Relaxed structures from a DFT study of B on Si's site next to S on O's site in SiO2 (P3221)

They can include metastable forms and reference structures, such as a clean host or a free molecule. Learned potentials proposed many of the starting structures, and made any amorphous part.

A periodic cell (BO95SSi47, net moment 1 μB), relaxed in HSE06:
144
Lattice="-12.4556 4.3147 0 -2.4911 -12.9442 0 7.4733 4.3147 10.9336" pbc="T T T"
Si -13.658 -6.389 0.023
Si -3.659 -6.365 0.005
Si -11.155 -2.048 0
Si -8.696 2.238 0.11
O -4.707 -1.724 0.616
O -4.778 -10.378 0.728
O -7.263 -6.166 0.683
O -12.229 -6.128 0.713
O -9.744 -1.775 0.722
O -12.185 2.509 0.707
O -7.226 2.524 0.702
O -2.261 -6.086 0.753
O -7.207 -2.376 0.961
O -9.753 -6.912 1.097
O -4.75 -6.835 1.092
O -12.226 -2.497 1.114
O -2.242 -2.463 1.105
O -4.749 1.767 1.089
O -2.283 -11.098 1.151
O -9.7 1.942 1.326
Si -8.598 -2.248 1.747
Si -11.156 -6.589 1.819
Si -6.172 -6.577 1.796
Si -1.176 -6.561 1.849
Si -3.685 -2.202 1.772
Si -6.157 2.048 1.814
Si -3.707 -10.823 1.855
Si -11.187 2.113 1.904
O -8.955 -3.7 2.368
O -6.614 -7.942 2.526
O -1.64 -7.938 2.54
O -4.197 -3.564 2.469
O -6.653 0.691 2.525
O -11.682 -7.905 2.583
O 0.797 -3.583 2.576
O -1.684 0.757 2.574
O -10.953 -5.38 2.868
O -6.038 -5.395 2.886
O -8.47 -1.16 2.934
O -3.566 -1.052 2.897
O -6.004 3.206 2.925
O -3.564 -9.657 2.968
O -1.023 -5.429 2.989
O 1.309 -1.028 3.007
Si -9.944 -4.297 3.494
Si -7.568 -8.628 3.628
Si -5.101 -4.291 3.594
Si -7.566 -0.028 3.644
Si -2.571 -8.599 3.679
Si -0.107 -4.311 3.695
Si -2.628 0.016 3.652
Si -10.118 4.32 3.693
O -10.791 -3.048 4.068
O -8.511 -7.506 4.295
O -6.05 -3.211 4.322
O -3.404 -7.456 4.437
O -1.066 -3.242 4.415
O -8.529 1.046 4.356
O -3.573 1.101 4.375
O 1.439 1.088 4.461
O -9.118 -4.979 4.696
O -4.157 -4.979 4.705
O -9.161 3.563 4.743
O -1.638 -9.336 4.766
O 0.882 -4.974 4.791
O -6.619 -0.697 4.767
O -1.714 -0.721 4.759
O -4.164 3.634 4.768
Si 1.524 -6.351 5.315
Si -8.672 -6.354 5.41
Si -3.683 -6.291 5.513
Si -6.123 -2.065 5.455
Si -1.197 -2.056 5.499
Si -8.681 2.208 5.465
Si -3.692 2.269 5.479
Si 1.292 2.269 5.536
O -4.679 -1.828 6.121
O -9.537 -1.725 6.065
O -7.287 -6.074 6.169
O 0.235 -1.759 6.176
O -7.265 2.494 6.177
O -2.269 2.522 6.185
O 2.7 2.552 6.263
O -2.397 -5.866 6.397
O -4.823 -6.817 6.523
O -7.27 6.101 6.487
O 2.701 -2.572 6.574
O -7.132 -2.524 6.63
O -4.759 1.822 6.598
S 0.345 -7.419 6.673
O -2.224 -2.509 6.657
O 0.213 1.85 6.652
Si -6.218 -6.559 7.269
Si -3.675 -2.263 7.307
Si 1.283 -2.286 7.286
Si -8.583 -2.248 7.269
Si 3.822 2.028 7.297
Si -6.187 2.062 7.294
Si -1.227 2.073 7.33
B -1.866 -6.314 7.577
O -9.118 -3.607 7.948
O 3.351 0.632 7.948
O -2.202 -7.559 8.037
O 0.746 -3.654 7.95
O -4.189 -3.609 8.031
O -6.637 0.688 7.999
O -1.691 0.69 8.013
O -4.2 5.014 7.969
O -1.14 -5.467 8.367
O -6.066 -5.415 8.394
O 3.941 -5.414 8.4
O -3.593 -1.086 8.405
O 1.462 -1.149 8.42
O -6.072 3.224 8.408
O 4.047 3.122 8.459
O -1.142 3.221 8.457
Si 2.449 -8.639 9.093
Si -0.188 -4.375 9.054
Si -5.117 -4.343 9.129
Si -7.569 -0.007 9.113
Si -2.627 -0.016 9.122
Si 2.408 -0.025 9.083
Si -5.113 4.317 9.102
Si -0.263 4.379 9.154
O 1.494 1.124 9.744
O 1.503 -7.564 9.825
O -1.096 -3.27 9.795
O 3.969 -3.214 9.833
O -3.545 1.089 9.845
O -6.033 5.42 9.826
O -6.053 -3.276 9.888
O 0.933 3.684 10
O 0.775 -5.075 10.146
O -1.217 5.226 10.133
O -4.167 -5.102 10.191
O -6.634 -0.723 10.21
O -1.699 -0.749 10.217
O 3.336 -0.691 10.22
O -4.164 3.616 10.2
O 5.915 3.657 10.204
Si 1.366 2.343 10.792
Si 1.303 -6.39 10.91
Si -1.214 -2.118 10.915
Si 6.32 2.278 10.927

A periodic cell (BO95SSi47, charge -1), relaxed in HSE06:
144
Lattice="-12.4556 4.3147 0 -2.4911 -12.9442 0 7.4733 4.3147 10.9336" pbc="T T T"
Si -13.657 -6.375 0.016
Si -8.678 -6.425 0
Si -8.684 2.243 0.089
O -4.741 -1.751 0.646
O -4.783 -10.353 0.718
O -12.243 -6.099 0.731
O -7.27 -6.137 0.732
O -2.279 -6.094 0.734
O -9.758 -1.788 0.732
O -12.199 2.493 0.708
O -7.235 2.531 0.731
O -7.234 -2.43 0.972
O -2.291 -11.101 1.128
O -9.764 -6.881 1.109
O -4.763 -6.853 1.09
O -12.249 -2.501 1.09
O -2.26 -2.47 1.078
O -4.746 1.806 1.132
O -9.706 1.903 1.287
Si -3.714 -10.821 1.833
Si -11.165 -6.562 1.838
Si -6.169 -6.578 1.821
Si -1.194 -6.56 1.836
Si -8.619 -2.259 1.767
Si -3.69 -2.217 1.776
Si -6.164 2.066 1.84
Si -11.181 2.088 1.888
O -9.003 -3.679 2.434
O -6.624 -7.945 2.54
O -1.662 -7.932 2.531
O -4.176 -3.577 2.492
O -1.692 0.75 2.537
O -11.689 -7.891 2.587
O 0.806 -3.6 2.575
O -6.641 0.705 2.556
O -10.971 -5.371 2.905
O -5.998 -5.414 2.923
O -8.47 -1.137 2.915
O -3.558 -1.061 2.895
O -3.566 -9.67 2.955
O -1.044 -5.411 2.954
O 1.329 -1.044 2.982
O -6.028 3.224 2.957
Si -10 -4.267 3.568
Si -5.057 -4.312 3.632
Si -2.622 0.021 3.634
Si -7.575 -8.618 3.651
Si -2.583 -8.605 3.674
Si -0.122 -4.314 3.69
Si -7.571 -0.027 3.652
Si -10.127 4.319 3.685
O -10.863 -3.052 4.152
O -8.506 -7.491 4.323
O -3.459 -7.491 4.419
O -6.017 -3.234 4.355
O -1.083 -3.21 4.362
O -8.533 1.048 4.366
O -3.562 1.114 4.352
O 1.402 1.067 4.447
O -1.64 -9.356 4.737
O -9.136 -4.972 4.739
O -4.096 -4.988 4.726
O -1.704 -0.697 4.748
O -9.17 3.565 4.741
O 0.823 -4.973 4.808
O -6.633 -0.718 4.767
O -4.166 3.636 4.784
Si 1.385 -6.363 5.43
Si -8.652 -6.337 5.442
Si -3.589 -6.31 5.527
Si -6.142 -2.08 5.475
Si -1.201 -2.049 5.472
Si -8.692 2.212 5.469
Si -3.686 2.264 5.475
Si 1.302 2.265 5.519
O -9.574 -1.759 6.033
O -7.24 -6.071 6.162
O -4.709 -1.808 6.157
O 0.23 -1.769 6.158
O -7.272 2.5 6.176
O -2.27 2.51 6.193
O 2.736 2.478 6.208
O -2.228 -5.969 6.272
O -7.223 6.106 6.544
O -4.751 -6.778 6.559
O 2.692 -2.564 6.581
O -7.17 -2.535 6.629
O -2.239 -2.498 6.619
O -4.767 1.794 6.573
O 0.228 1.863 6.649
S 0.265 -7.27 6.876
Si -8.638 -2.248 7.247
Si -6.165 -6.545 7.268
Si -3.672 -2.261 7.306
Si 1.264 -2.293 7.285
Si 3.828 2.02 7.295
Si -6.186 2.058 7.281
Si -1.21 2.085 7.336
B -1.506 -6.446 7.416
O 3.304 -7.915 7.959
O -2.108 -7.62 7.986
O -4.177 -3.606 8.029
O 0.726 -3.644 7.959
O 3.36 0.624 7.96
O -6.647 0.694 7.996
O -1.668 0.696 8.017
O -4.167 5.026 7.962
O -6.051 -5.408 8.408
O -1.267 -5.407 8.378
O 3.923 -5.408 8.376
O -3.562 -1.09 8.409
O 1.442 -1.135 8.402
O -6.039 3.226 8.381
O 4.01 3.117 8.459
O -1.131 3.227 8.462
Si -0.229 -4.406 9.033
Si 2.415 -8.644 9.092
Si -5.099 -4.334 9.134
Si -7.589 -0.01 9.097
Si -2.602 -0.014 9.124
Si 2.392 -0.023 9.077
Si -5.085 4.319 9.083
Si -0.217 4.403 9.11
O 1.481 1.125 9.741
O -1.065 -3.263 9.831
O 3.948 -3.217 9.818
O -3.537 1.082 9.839
O -6.022 5.398 9.819
O 1.494 -7.625 9.917
O -6.035 -3.25 9.874
O 0.905 3.678 10.047
O 0.761 -5.104 10.119
O -1.186 5.268 10.074
O -4.173 -5.065 10.23
O -6.65 -0.715 10.2
O -1.678 -0.738 10.228
O 3.304 -0.702 10.223
O -4.146 3.61 10.184
O 5.921 3.629 10.164
Si 1.335 2.328 10.809
Si 1.289 -6.389 10.919
Si 3.792 -2.062 10.931
Si -3.685 2.26 10.928
Si 6.315 2.265 10.909

A periodic cell (BO95SSi47, net moment 1 μB), relaxed in DD-r2SCAN (41.7% exact exchange):
144
Lattice="-12.2604 4.2471 0 -2.4521 -12.7414 0 7.3562 4.2471 10.7833" pbc="T T T"
Si -13.427 -6.27 0.015
Si -3.585 -6.254 0.012
Si -8.549 2.229 0.105
O -7.091 -6.064 0.636
O -4.573 -1.708 0.568
O -4.652 -10.218 0.683
O -11.983 -6.05 0.655
O -2.168 -6.006 0.707
O -9.527 -1.763 0.659
O -11.937 2.457 0.655
O -7.068 2.478 0.65
O -7.028 -2.358 1.008
O -9.541 -6.802 1.128
O -4.62 -6.745 1.127
O -11.972 -2.467 1.137
O -2.15 -2.444 1.136
O -4.625 1.729 1.107
O -2.195 -10.939 1.165
O -9.496 1.896 1.343
Si -8.442 -2.248 1.727
Si -3.608 -2.204 1.748
Si -3.628 -10.687 1.826
Si -10.965 -6.516 1.794
Si -6.058 -6.506 1.774
Si -1.132 -6.494 1.825
Si -6.048 1.986 1.783
Si -10.991 2.04 1.871
O -8.835 -3.689 2.314
O -6.539 -7.871 2.447
O -4.149 -3.563 2.397
O -6.572 0.629 2.444
O -1.619 -7.87 2.472
O -11.515 -7.834 2.51
O 0.77 -3.587 2.491
O -1.675 0.691 2.492
O -5.964 -5.363 2.892
O -10.815 -5.335 2.866
O -8.364 -1.186 2.927
O -3.532 -1.09 2.894
O -5.94 3.106 2.921
O -3.516 -9.561 2.966
O -1.023 -5.4 2.99
O 1.269 -1.071 2.995
Si -9.819 -4.237 3.452
Si -5.044 -4.232 3.546
Si -7.48 -8.502 3.576
Si -2.543 -8.475 3.63
Si -0.12 -4.255 3.64
Si -7.473 -0.033 3.589
Si -2.607 0.006 3.599
Si -9.989 4.242 3.638
O -10.645 -2.97 3.979
O -8.405 -7.358 4.196
O -5.976 -3.124 4.223
O -3.372 -7.305 4.324
O -1.06 -3.16 4.314
O -8.42 1.065 4.258
O -3.535 1.118 4.273
O 1.374 1.107 4.337
O -9.008 -4.871 4.674
O -4.112 -4.861 4.682
O -1.7 -0.675 4.729
O -6.534 -0.649 4.732
O -9.051 3.545 4.727
O -4.122 3.612 4.735
O -1.623 -9.148 4.753
O 0.866 -4.865 4.751
Si 1.518 -6.235 5.237
Si -8.518 -6.242 5.337
Si -3.603 -6.178 5.434
Si -6.011 -2.013 5.376
Si -1.159 -2.009 5.421
Si -8.533 2.189 5.392
Si -3.618 2.249 5.4
Si 1.288 2.238 5.455
O -7.11 -5.983 6.032
O -4.559 -1.8 6.001
O -9.349 -1.712 5.969
O 0.281 -1.739 6.062
O -7.103 2.453 6.054
O -2.183 2.479 6.061
O 2.717 2.462 6.127
O -2.294 -5.786 6.271
O -4.689 -6.717 6.477
O 2.708 -2.549 6.524
O -4.635 1.782 6.54
O -7.084 5.987 6.454
S 0.387 -7.317 6.612
O -6.972 -2.49 6.567
O -2.144 -2.481 6.592
O 0.259 1.803 6.595
Si -6.103 -6.486 7.165
Si -3.603 -2.262 7.2
Si 1.278 -2.285 7.19
Si -8.426 -2.247 7.177
Si -6.074 1.999 7.191
Si -1.192 2.007 7.225
Si 3.788 1.954 7.202
B -1.821 -6.249 7.461
O -8.969 -3.608 7.815
O 0.711 -3.648 7.806
O -6.556 0.627 7.847
O 3.295 0.568 7.825
O -4.157 4.886 7.815
O -2.172 -7.501 7.867
O -4.142 -3.61 7.87
O -1.687 0.627 7.859
O -5.996 -5.381 8.317
O -1.178 -5.416 8.319
O 3.864 -5.382 8.328
O 1.422 -1.18 8.344
O -3.556 -1.126 8.326
O -5.994 3.121 8.331
O 3.962 3.032 8.371
O -1.14 3.118 8.374
Si -0.217 -4.309 8.935
Si 2.395 -8.518 8.97
Si -5.066 -4.276 8.997
Si -7.473 -0.01 8.99
Si -2.612 -0.024 8.993
Si 2.349 -0.036 8.969
Si -5.052 4.24 8.974
Si -0.283 4.302 9.021
O 1.464 -7.41 9.644
O -1.099 -3.172 9.627
O 1.447 1.134 9.575
O -5.991 -3.173 9.688
O 3.881 -3.127 9.656
O -3.519 1.105 9.661
O -5.961 5.364 9.652
O 0.889 3.658 9.913
O -1.234 5.199 9.932
O 0.739 -4.959 10.047
O -4.133 -4.962 10.105
O -6.547 -0.661 10.117
O -1.693 -0.692 10.12
O 3.259 -0.648 10.134
O -4.111 3.596 10.096
O 5.797 3.626 10.111
Si 1.363 2.316 10.651
Si 1.3 -6.274 10.759
Si -1.175 -2.057 10.77
Si -3.602 2.246 10.777
Si 6.24 2.248 10.781

A periodic cell (BO95SSi47, charge -1), relaxed in DD-r2SCAN (41.7% exact exchange):
144
Lattice="-12.2604 4.2471 0 -2.4521 -12.7414 0 7.3562 4.2471 10.7833" pbc="T T T"
Si -13.429 -6.254 0.011
Si -3.604 -6.257 0
Si -8.532 2.24 0.086
O -4.603 -1.727 0.592
O -4.654 -10.182 0.676
O -11.997 -6.012 0.675
O -7.099 -6.049 0.671
O -2.184 -6.003 0.684
O -9.54 -1.774 0.67
O -11.945 2.443 0.658
O -7.069 2.492 0.676
O -7.053 -2.399 1.016
O -9.555 -6.775 1.136
O -4.63 -6.755 1.119
O -11.995 -2.47 1.116
O -2.165 -2.441 1.114
O -2.202 -10.935 1.151
O -4.618 1.781 1.165
O -9.495 1.87 1.308
Si -8.461 -2.252 1.746
Si -3.636 -10.676 1.809
Si -10.974 -6.485 1.811
Si -6.054 -6.504 1.793
Si -1.151 -6.486 1.811
Si -3.612 -2.21 1.752
Si -6.054 2.013 1.814
Si -10.979 2.024 1.86
O -8.88 -3.664 2.376
O -4.13 -3.567 2.419
O -6.544 -7.869 2.463
O -1.649 -7.855 2.46
O -11.524 -7.812 2.514
O 0.785 -3.597 2.496
O -6.562 0.652 2.478
O -1.686 0.693 2.459
O -5.931 -5.373 2.918
O -10.829 -5.323 2.9
O -8.365 -1.159 2.91
O -3.528 -1.089 2.893
O -3.526 -9.566 2.958
O -1.042 -5.374 2.953
O 1.29 -1.078 2.976
O -5.967 3.134 2.956
Si -9.871 -4.203 3.522
Si -7.484 -8.485 3.599
Si -2.562 -8.472 3.626
Si -0.132 -4.254 3.637
Si -5.008 -4.246 3.579
Si -7.48 -0.027 3.6
Si -2.604 0.016 3.582
Si -9.995 4.249 3.635
O -10.717 -2.97 4.059
O -8.393 -7.333 4.224
O -3.429 -7.33 4.31
O -5.954 -3.142 4.251
O -1.074 -3.126 4.265
O -8.427 1.071 4.27
O -3.525 1.134 4.256
O 1.349 1.096 4.337
O -1.633 -9.161 4.722
O -9.023 -4.857 4.717
O -4.062 -4.866 4.702
O -6.547 -0.662 4.736
O -1.691 -0.65 4.715
O -9.053 3.552 4.725
O 0.811 -4.857 4.771
O -4.123 3.618 4.751
Si 1.386 -6.243 5.349
Si -8.504 -6.219 5.369
Si -3.524 -6.191 5.447
Si -6.032 -2.024 5.394
Si -1.162 -1.999 5.395
Si -8.544 2.198 5.399
Si 1.297 2.249 5.444
Si -3.61 2.25 5.398
O -9.376 -1.745 5.922
O -7.081 -5.969 6.043
O -4.586 -1.784 6.026
O 0.275 -1.74 6.043
O 2.745 2.421 6.084
O -7.11 2.46 6.056
O -2.182 2.476 6.07
O -2.15 -5.878 6.153
O -4.635 -6.68 6.503
O 2.698 -2.533 6.533
O -4.64 1.762 6.52
O -7.055 5.993 6.494
O -7.008 -2.494 6.571
O -2.156 -2.468 6.557
O 0.274 1.824 6.597
S 0.317 -7.152 6.815
Si -6.058 -6.469 7.169
Si -3.601 -2.258 7.196
Si 1.257 -2.284 7.19
Si -8.483 -2.243 7.151
Si -6.072 1.996 7.181
Si -1.175 2.025 7.233
Si 3.787 1.956 7.198
B -1.478 -6.378 7.304
O -2.088 -7.565 7.812
O -9.002 -3.596 7.824
O 0.687 -3.631 7.813
O -6.562 0.631 7.843
O 3.292 0.569 7.827
O -4.128 4.9 7.811
O -4.134 -3.602 7.869
O -1.665 0.637 7.863
O -5.978 -5.375 8.336
O -1.281 -5.375 8.301
O 3.836 -5.366 8.298
O 1.398 -1.16 8.329
O -3.53 -1.124 8.325
O -5.966 3.123 8.31
O 3.935 3.027 8.374
O -1.134 3.128 8.384
Si -0.257 -4.347 8.908
Si 2.365 -8.519 8.971
Si -5.046 -4.265 9.005
Si -7.497 -0.011 8.971
Si -2.587 -0.023 8.992
Si 2.33 -0.027 8.961
Si -5.027 4.241 8.96
Si -0.24 4.33 8.979
O 3.863 -3.121 9.638
O 1.432 1.142 9.572
O -5.971 -3.152 9.684
O -1.083 -3.182 9.655
O -3.509 1.096 9.659
O -5.952 5.34 9.652
O 1.456 -7.481 9.759
O -1.2 5.246 9.877
O 0.724 -4.992 10.015
O 0.864 3.66 9.955
O -4.131 -4.925 10.138
O -6.571 -0.657 10.104
O -1.671 -0.691 10.12
O 3.23 -0.65 10.131
O -4.093 3.59 10.081
O 5.816 3.601 10.067
Si 1.334 2.311 10.665
Si 1.287 -6.27 10.775
Si -1.17 -2.061 10.779
Si -3.604 2.238 10.774
Si 6.24 2.239 10.765

A periodic cell (BO95SSi47, net moment 1 μB), relaxed in r2SCAN:
144
Lattice="-12.2978 4.2601 0 -2.4596 -12.7802 0 7.3787 4.2601 10.8319" pbc="T T T"
Si -13.461 -6.274 0.011
Si -3.591 -6.262 0.011
Si -1.115 -1.997 0.002
Si -8.569 2.255 0.099
O -11.99 -6.058 0.629
O -7.083 -6.073 0.614
O -9.526 -1.761 0.637
O -4.562 -1.712 0.555
O -11.946 2.476 0.636
O -7.064 2.498 0.627
O -4.635 -10.238 0.663
O -2.145 -6.012 0.68
O -7.022 -2.388 1.056
O -4.612 1.727 1.135
O -2.17 -10.986 1.19
O -9.541 -6.829 1.156
O -4.604 -6.776 1.158
O -11.979 -2.49 1.162
O -2.129 -2.465 1.17
O -9.497 1.892 1.364
Si -8.467 -2.264 1.745
Si -3.629 -10.733 1.832
Si -10.993 -6.547 1.799
Si -6.069 -6.537 1.783
Si -1.128 -6.526 1.827
Si -3.612 -2.226 1.761
Si -6.062 1.985 1.788
Si -11.014 2.034 1.876
O -8.883 -3.719 2.326
O -6.565 -7.926 2.435
O -4.161 -3.608 2.391
O -6.598 0.605 2.428
O -11.554 -7.89 2.493
O -1.631 -7.922 2.455
O 0.773 -3.63 2.473
O -1.684 0.66 2.474
O -10.88 -5.372 2.906
O -6.003 -5.401 2.932
O -3.567 -1.114 2.933
O -3.544 -9.614 3.003
O -1.046 -5.435 3.02
O -8.419 -1.198 2.963
O 1.256 -1.097 3.029
O -5.984 3.098 2.957
Si -9.877 -4.253 3.484
Si -7.515 -8.528 3.592
Si -2.563 -8.5 3.643
Si -0.13 -4.268 3.65
Si -5.07 -4.248 3.567
Si -7.51 -0.027 3.604
Si -2.626 0.006 3.613
Si -10.031 4.257 3.651
O -10.724 -2.974 3.998
O -8.453 -7.361 4.194
O -6.017 -3.115 4.22
O -3.413 -7.31 4.31
O -1.085 -3.15 4.302
O -8.466 1.096 4.255
O -3.565 1.142 4.267
O 1.352 1.137 4.322
O -9.053 -4.863 4.731
O -4.128 -4.847 4.734
O -1.629 -9.137 4.798
O 0.864 -4.851 4.79
O -6.559 -0.619 4.77
O -1.705 -0.645 4.771
O -9.084 3.593 4.777
O -4.14 3.652 4.78
Si 1.509 -6.244 5.275
Si -8.538 -6.254 5.367
Si -6.026 -2.006 5.396
Si -1.156 -2.006 5.441
Si -8.552 2.214 5.419
Si -3.62 2.268 5.424
Si -3.605 -6.191 5.46
Si 1.302 2.26 5.473
O -7.102 -5.989 6.038
O -4.55 -1.791 6.005
O -9.366 -1.71 5.989
O 0.308 -1.737 6.066
O -7.095 2.478 6.06
O -2.159 2.498 6.064
O 2.761 2.477 6.119
O -2.259 -5.812 6.275
O -4.675 -6.751 6.532
O -7.072 5.983 6.515
O 2.745 -2.563 6.579
O -6.974 -2.503 6.611
O -2.127 -2.499 6.635
O -4.619 1.777 6.593
O 0.293 1.803 6.645
S 0.393 -7.325 6.676
Si -6.114 -6.515 7.199
Si -8.448 -2.265 7.213
Si -3.609 -2.278 7.227
Si 1.287 -2.303 7.223
Si 3.805 1.948 7.234
Si -6.084 1.996 7.224
Si -1.185 2.004 7.255
B -1.785 -6.306 7.471
O -8.99 -3.652 7.835
O 0.709 -3.689 7.816
O 3.289 0.547 7.842
O -4.176 4.874 7.829
O -2.166 -7.573 7.861
O -4.159 -3.649 7.875
O -6.582 0.601 7.857
O -1.69 0.599 7.866
O -1.194 -5.465 8.383
O -6.035 -5.415 8.38
O 3.854 -5.418 8.39
O 1.399 -1.202 8.406
O -3.586 -1.147 8.382
O 3.951 3.027 8.428
O -6.032 3.111 8.394
O -1.162 3.104 8.436
Si 2.391 -8.545 9.012
Si -5.093 -4.283 9.035
Si -0.228 -4.326 8.973
Si -7.509 -0.007 9.03
Si -2.627 -0.025 9.028
Si 2.336 -0.036 9.013
Si -5.079 4.253 9.017
Si -0.291 4.314 9.058
O -1.126 -3.166 9.646
O 1.417 1.15 9.605
O 1.446 -7.412 9.662
O -6.034 -3.153 9.697
O 3.865 -3.115 9.673
O -3.547 1.127 9.675
O -6.003 5.397 9.676
O -1.263 5.25 9.936
O 0.88 3.692 9.997
O 0.741 -4.94 10.117
O -4.15 -4.93 10.179
O -1.697 -0.666 10.184
O -6.573 -0.626 10.19
O 3.259 -0.62 10.204
O -4.126 3.636 10.167
O 5.802 3.663 10.185
Si 1.366 2.326 10.713
Si 1.311 -6.279 10.807
Si -1.17 -2.054 10.816
Si -3.604 2.261 10.823
